DFT results

Within r²SCAN+rVV10, MgRe2N4 (magnesium rhenium nitride) [Pnnm] is found to have a volume per atom of 10.6 A^3/atom.
Within DFT-r2SCAN, a (001)-oriented surface of nickel monophosphide (NiP) [Pbca] (remark: on (001), S next to Ni, H to P) is found to have an activation barrier E_a for dissociative adsorption of H2S(g) calculated with the r2SCAN functional of 0.01 eV, a DFT-r2SCAN reaction barrier for H2S dissociation from the adsorbed molecular precursor of 0.43 eV, a r2SCAN TS energy for H2S dissociation relative to the gas-phase molecule and clean surface of 0.01 eV and a final-state energy for H2S dissociation onto adjacent sites (r2SCAN) of -0.58 eV.
Within DFT-r2SCAN, Er4Mg3Si2 [P2/m] is found to have a density of 6.12 g cm⁻³, a signed distance to the hull of all other phases (positive above) of 131 meV atom⁻¹ and a total density of states (TDOS) at E_F of 0.56 per eV per atom.
Cu6TaO8Cl [Fm-3m] was studied in r²SCAN+U+rVV10, where its incompressibility equals 176 GPa.
A (100)-oriented surface of B20 RuGe [P213] was studied in DFT-r2SCAN, where its work function equals 4.60 eV.
K3LiMo6Se8 (potassium lithium molybdenum selenide) [P-1] was studied in r²SCANh, where its computed minimum direct band gap equals 1.58 eV, its computed E_g^SOC equals 1.45 eV, its density equals 5.29 g cm⁻³ and its signed distance to the hull of all other phases (positive above) equals 35 meV atom⁻¹.
Within r²SCAN+U, Li4Mn7O16 (lithium manganese oxide) [R-3m] is found to have an E_form of -1.92 eV/atom.
Within DFT-r2SCAN, Cs2TaF7 (cesium tantalum fluoride) [P1] is found to have a net spin moment of 0.00 μB per atom.
Within DFT-r2SCAN, monoclinic distrontium silicate is found to have a modulus of rigidity (G) of 50 GPa and a modulus of elasticity of 126 GPa.
Within DFT-r2SCAN, a (10-12)-oriented surface of 211 MAX phase chromium aluminium carbide is found to have a surface energy σ of 2.07 J/m2.
intermetallic Ra2Hg [R-3m] (no spin) was studied in r²SCAN+D4, where its density equals 6.14 g cm⁻³ and its total density of states (TDOS) at E_F equals 1.109 per eV per atom.
Within DFT-PBEsol, NiCu26Ge3 [Pm] is found to have a modulus of rigidity (G) of 50 GPa and a modulus of elasticity of 136 GPa.